First-principles data

| formula | symmetry | method | E_f [eV/atom] |
|---|---|---|---|
| Pb2TeS | R-3m | r2SCAN+rVV10 | -0.56 |